{"compound": "hydroxylated α-cristobalite SiO2(101) (single silanols, 4.9 OH/nm²)", "system": "surface O atom (bonded to H and Si, and to Al of the adsorbate; 0.1 Å below the adsorbate-free surface's top heavy atom) beside the adsorbed product of the step O-AlEt2* + H2O → O-AlEt(OH)* + C2H6 (earlier: AlEt3 monomer binds at O-H and loses Et as C2H6), adsorbed at an areal density of 0.61/nm²", "method": "r2SCAN+rVV10", "remark": "the product may have lower forms", "d(O–H) [angstrom]": 0.97, "d(O–Si) [angstrom]": 1.69, "O–Al(ads) bond length [angstrom]": 1.99}